Simulation summary

| compound | symmetry | system | theory | remark | result |
|---|---|---|---|---|---|
| Ag$_{3}$BiS$_{3}$ | R3c | conduction-band electrons | r2SCAN + spin-orbit coupling | The undoped crystal's own electrons and holes change the coefficient by 10 μV/K or more up to 10¹⁹ per cm³ at 900 K, and the second set's often at heavier doping and lower temperature too. Those values hang on the gap, and on giving electrons and holes the same relaxation time. r2SCAN usually makes a gap too narrow. HSE06 gives these bands a gap of 1.28 eV | Seebeck coefficient at 300 K (doping 1e+18 per cm³) -534 μV/K; Seebeck coefficient at 300 K (doping 1e+19 per cm³) -337 μV/K; Seebeck coefficient at 300 K (doping 1e+20 per cm³) -152 μV/K; Seebeck coefficient at 300 K (doping 1e+21 per cm³) -38 μV/K |
| PbPdO$_{2}$ | Imma | conduction-band electrons | HSE06 + spin-orbit coupling | - | Seebeck coefficient at 600 K (doping 1e+18 per cm³) -643 μV/K; Seebeck coefficient at 600 K (doping 1e+19 per cm³) -446 μV/K; Seebeck coefficient at 600 K (doping 1e+20 per cm³) -254 μV/K; Seebeck coefficient at 600 K (doping 1e+21 per cm³) -95 μV/K |